First-principles data

crystal & system & method & remark & result \\
\hline
amorphous indium zinc oxide with an atomic In:Zn ratio of 1:1 & O atom (neighbours In at 2.14 Å (which has 5 O), In at 2.15 Å (4 O), In at 2.16 Å (4 O); 1.53 Å from the defect) at an O vacancy (charge +2; the missing O was bonded to 4 In; nearest metals In at 1.7 Å, In at 2.5 Å, In at 2.7 Å, In at 2.7 Å and Zn at 3.5 Å), 1 eV broadening, energy scale calibrated to ZnO's measured peak & r²SCAN with a full core hole & not checked against measurements; a learned potential made the glass; the structure isn't a minimum in HSE06 & peak cross-section of the O K-edge absorption (1st of 2 peaks) 1.38 Mb; peak cross-section of the O K-edge absorption (2nd of 2 peaks) 0.65 Mb \\
a-In–Ga–Zn–O with cation ratio In:Ga:Zn = 5:1:3 & O atom (neighbours Zn at 1.90 Å (which has 4 O), Zn at 2.01 Å (4 O), Zn at 2.03 Å (4 O), In at 2.29 Å (5 O); 3.36 Å from the defect) at an O vacancy (charge +2; the missing O was bonded to 2 In and 2 Zn; nearest metals In at 2.1 Å, Zn at 2.4 Å, In at 2.6 Å, Zn at 2.8 Å and Zn at 2.8 Å), 1 eV broadening, energy scale calibrated to ZnO's measured peak & r²SCAN with half a core hole & not checked against measurements; a learned potential made the glass; includes a lasting rearrangement of the glass & peak cross-section of the O K-edge absorption (1st of 4 peaks) 1.20 Mb; peak cross-section of the O K-edge absorption (2nd of 4 peaks) 0.96 Mb; peak cross-section of the O K-edge absorption (3rd of 4 peaks) 0.60 Mb; peak cross-section of the O K-edge absorption (4th of 4 peaks) 0.46 Mb \\
amorphous indium gallium oxide with an atomic In:Ga ratio of 2:1 & O atom (neighbours Ga at 1.82 Å (which has 4 O), Ga at 1.94 Å (5 O), In at 2.16 Å (6 O)), defect-free, quenched sample 5, 1 eV broadening, energy scale calibrated to ZnO's measured peak & r²SCAN with half a core hole & not checked against measurements; a learned potential made the glass & peak cross-section of the O K-edge absorption (1st of 3 peaks) 0.97 Mb; peak cross-section of the O K-edge absorption (2nd of 3 peaks) 1.10 Mb; peak cross-section of the O K-edge absorption (3rd of 3 peaks) 0.47 Mb \\
a-In–Ga–Zn–O with cation ratio In:Ga:Zn = 2:1:1 & O atom (neighbours Ga at 1.95 Å (which has 5 O), Zn at 2.01 Å (4 O), In at 2.14 Å (6 O), Zn at 2.17 Å (6 O)), defect-free, quenched sample 8, 1 eV broadening, energy scale calibrated to ZnO's measured peak & r²SCAN with a full core hole & not checked against measurements; a learned potential made the glass & peak cross-section of the O K-edge absorption (1st of 3 peaks) 1.23 Mb; peak cross-section of the O K-edge absorption (2nd of 3 peaks) 0.73 Mb; peak cross-section of the O K-edge absorption (3rd of 3 peaks) 0.29 Mb \\
amorphous In-Ga oxide (In:Ga = 1:5) & O atom (neighbours Ga at 1.82 Å (which has 4 O), Ga at 1.89 Å (5 O), Ga at 1.97 Å (6 O)), defect-free, quenched sample 7, 1 eV broadening, energy scale calibrated to ZnO's measured peak & r²SCAN with a full core hole & not checked against measurements; a learned potential made the glass & peak cross-section of the O K-edge absorption (1st of 4 peaks) 0.89 Mb; peak cross-section of the O K-edge absorption (2nd of 4 peaks) 0.89 Mb; peak cross-section of the O K-edge absorption (3rd of 4 peaks) 0.85 Mb; peak cross-section of the O K-edge absorption (4th of 4 peaks) 0.41 Mb \\
a-InGaZnO4 at a low density of 4.75 g/cm³ & O atom (neighbours Ga at 1.92 Å (which has 4 O), Ga at 1.94 Å (5 O), Ga at 1.97 Å (4 O), In at 2.51 Å (5 O)), defect-free, quenched sample 1, 1 eV broadening, energy scale calibrated to ZnO's measured peak & LAK with a full core hole on r²SCAN geometries & not checked against measurements; a learned potential made the glass & peak cross-section of the O K-edge absorption (the only peak) 1.31 Mb \\
amorphous gallium zinc oxide with an atomic Ga:Zn ratio of 2:1 & O atom (neighbours Ga at 1.89 Å (which has 4 O), Ga at 1.90 Å (4 O), Ga at 2.00 Å (5 O)), defect-free, quenched sample 7, 1 eV broadening, energy scale calibrated to ZnO's measured peak & r²SCAN with half a core hole & not checked against measurements; a learned potential made the glass & peak cross-section of the O K-edge absorption (1st of 3 peaks) 1.04 Mb; peak cross-section of the O K-edge absorption (2nd of 3 peaks) 1.56 Mb; peak cross-section of the O K-edge absorption (3rd of 3 peaks) 0.92 Mb \\
a-In–Ga–Zn–O with cation ratio In:Ga:Zn = 2:1:3 & O atom (neighbours Zn at 1.93 Å (which has 5 O), Zn at 2.02 Å (4 O), Zn at 2.09 Å (5 O), In at 2.17 Å (6 O)), defect-free, quenched sample 4, 1 eV broadening, energy scale calibrated to ZnO's measured peak & r²SCAN with a full core hole & not checked against measurements; a learned potential made the glass & peak cross-section of the O K-edge absorption (1st of 2 peaks) 1.13 Mb; peak cross-section of the O K-edge absorption (2nd of 2 peaks) 0.37 Mb \\